First-principles data

C [Fd-3m, cubic], K(C) defect / r2SCAN meta-GGA (remark: the spin is unsure) / m_loc(K), q = -1, PAW-sphere projection 0.42 μ_B / m_loc(K), q = -2, PAW-sphere projection 0.18 μ_B